Calculated properties

| compound | system | theory | remark | electric quadrupole coupling constant C_Q of the O-17 nucleus [MHz] | electric field gradient asymmetry parameter |
|---|---|---|---|---|---|
| amorphous InGaZnO4 of low density (5.53 g/cm³) | O atom (bonded to 1 In, 1 Ga and 1 Zn; 2.93 Å from the defect) at an O vacancy holding one H (charge +1; as H on metal; the missing O was bonded to 3 Ga and 1 Zn; nearest metals Ga at 2.1 Å, Zn at 2.2 Å, Ga at 2.4 Å, Ga at 2.5 Å and Ga at 3.1 Å) | r2SCAN | such values missed their lab check; a learned potential made the glass; the structure isn't a minimum in HSE06 | 5.65 | 0.25 |